{"compound": "Ta2V2AlSn", "space_group": "C2/m", "method": "optB86b-vdW", "remark": "doubtful: it includes the strain energy of another functional's geometry", "E_mix (ref. TaVSn and TaVAl, both Imma) [meV/atom]": -13.55}